| Crystal | System | Theory | Remark | Result |
|---|---|---|---|---|
| NH<sub>3</sub>* dissociation to NH<sub>2</sub>* + H* on O/Ru(0001) with 7.9 O atoms/nm² | in-plane cell area 1.02 nm² | optB88-vdW//rev-vdW-DF2 | not checked against measurements | reaction energy (each species adsorbed separately) 0.87 eV |
| MoO<sub>2</sub>(C<sub>2</sub>H<sub>5</sub>)Cl* → MoO<sub>2</sub>(C<sub>2</sub>H<sub>4</sub>)Cl* + H* on Mo(110) | - | r2SCAN+rVV10//rev-vdW-DF2 | this method puts whole depositions too far uphill | reaction energy (each species adsorbed separately) -0.77 eV |
| α-cristobalite SiO<sub>2</sub>(101) at a hydroxyl coverage of 4.9 nm⁻² (one OH per silanol Si) | reaction O-AlCl2* + OH → O-AlCl(OH)* + Cl (ligand's substitution by a radical; following O-H* + AlCl3 → O-AlCl2* + HCl; the grafted Al is bonded to one O and one OH of the surface), in-plane supercell area of 1.63 nm² | rev-vdW-DF2//r2SCAN+rVV10 | not checked against measurements | reaction energy (from the separated reactants to the separated products) -0.70 eV; reaction energy (from the separated reactants to the adsorbed products, before desorption) -1.24 eV; desorption energy of the gaseous product 0.54 eV |
| bare TiN(100) slab | reaction [CH3O]* + Mo(NtBu)2(NMe2)2 → NMe2* + [CH3O]Mo(NtBu)2(NMe2) (Mo(NtBu)2(NMe2)2 = bis(tert-butylimido)bis(dimethylamido)molybdenum) at a full inhibitor layer of trimethoxy(propyl)silane (bound by Si(nPr)(OMe)3 → SiC5H13O2* + CH3O*; 1.7 per nm²), less one molecule per cell,, A = 1.78 nm² per cell | optB88-vdW//r2SCAN+rVV10 | not checked against measurements; the separated products may be too high | reaction energy (from the separated reactants to the separated products) 0.37 eV |